formula, symmetry, case, functional, remark, result
In₅As₃Se₃, Pmm2, -, DD-RSH-CAM with spin-orbit coupling, -, computed excess of the least direct gap over the band gap by DD-RSH-CAM 0.00 eV
Pt6AlGe, I-42m, temperature: 1600, "PET-MAD, by classical dynamics", -, mean linear thermal expansion from 300 K to 1600 K in dynamics under a universal potential 17.2 10⁻⁶/K
BiTh3Te2, P4/mmm, -, r2SCAN+rVV10, -, density 11.09 g/cm³; energy above competing phases 14 meV/atom; cohesive energy 5.52 eV/atom; states at Fermi level 0.50 per eV per atom
Cd2In2Se5, R3m, -, r2SCAN+rVV10, -, computed band gap 0.00 eV
MoSeS, P6₃mc, -, HSE06+D3, -, energy of formation -0.85 eV/atom
VMoO2, Pc, -, r2SCAN+U, -, largest atomic moment 2.03 μB; magnetisation 0.00 T; lead of parallel spins over the best other order -341 meV per magnetic atom
ZrVAl, I4/mmm, (001)-oriented surface, r²SCAN, -, work function 3.43 eV
Na₂NiSiO₄, Pc, "neutral O monovacancy, O-rich", r2SCAN+U, -, defect formation energy 5.54 eV
PuGa₄, Imma, -, r²SCAN, -, net moment 0.00 μB/atom
6H-SiC, P63mc, B on C's site, "the study of a defect (r2SCAN, against HSE06's band edges)", -, "defect's formation energy in mid-gap, under the growth that favours it 1.46 eV"
LiMnVO4, Cmcm, -, r²SCAN, -, largest atomic moment 4.07 μB; magnetisation 0.00 T; lead of parallel spins over the best other order -18 meV per magnetic atom
MgSn2O5, Cmcm, -, r²SCAN, -, energy of formation -2.09 eV/atom
CdGeO3 ilmenite, R-3, -, HSE, -, computed least direct gap 3.52 eV
Ag₂MgO₄, I4₁/amd, -, r2SCAN+U+rVV10, -, bulk modulus 85 GPa
B2CS, I-42d, (101) surface, r2SCAN+rVV10, -, surface energy 1.88 J/m2
GeAsTe₂, P4/mmm, (102)-oriented surface, r2SCAN+rVV10, perhaps lowered by a distortion, surface energy 0.32 J/m2